First-principles data

When Co_Ru (next to 4 Mo, 4 Ni and 4 Ru) in Ni3Ru4Mo [Pmm2, #25] (1 out of 16) is calculated with DFT (PBEsol), the energy of substitution is 0.06 eV.

When a Pd2PtTe6(10-10) slab [R-3, #148] (t_film = 8.1 Å) is calculated with r2SCAN meta-GGA, the calculated energy gap is 0.00 eV.

When an IrCr(101) slab [P4/mmm, #123] (t_film = 10.7 Å) is calculated with r2SCAN meta-GGA, the DOS near E_F (about ±0.2 eV) is 1.038 states/eV per atom, the degree of spin polarisation around E_F is 36.01 % and the maximum local spin moment is 3.388 μ_B.

We ran PET-OMat-S+D3(BJ) (machine-learned potential) on Cu2AgLi3P2S8 [C2, #5] and found that its compression modulus is 56 GPa.

We ran r2SCAN meta-GGA on a Rh2CeB2C(100) slab [I4/mmm, #139] (t_film = 3.8 Å) and found that its surface energy σ is 2.06 J m⁻².

When F_N (site 4 of 4) in ordered Hf0.125Zr0.875N [C2/m, #12] (1 out of 24) is calculated with HSE12, the DOS near E_F (about ±0.4 eV) is 0.268 states/eV per atom.

We ran r2SCAN meta-GGA on PtNi3O6 [R3] and found that its lattice parameter a is 4.992 angstrom and its c is 13.48 angstrom.

When the (010) surface of Cd3ZnS3Te [Cm] (6.2 Å film) is calculated with EV93, the valence band maximum below the vacuum level is 5.49 eV.

When Cr_Ta in Ta2O5 [Cmmm, #65] (1 out of 8) is calculated with HLE17, the total spin magnetic moment of the cell is 1 μ_B and the maximum local spin moment is 1.597 μ_B.

We ran r2SCAN meta-GGA on Ti3C2As [P6_3/mmc, #194] and found that its DOS near E_F (about ±0.4 eV) is 0.417 states/eV per atom.

We ran rev-vdW-DF2 on Ti3Hf4C2N5 [R3m, #160] and found that its DOS near E_F (about ±0.4 eV) is 0.306 states/eV per atom.

We ran rev-vdW-DF2 on neutral H_i in PdBaN [P4_2/mmc, #131] (24-atom host supercell) and found that its DOS near E_F (about ±0.4 eV) is 0.443 states/eV per atom.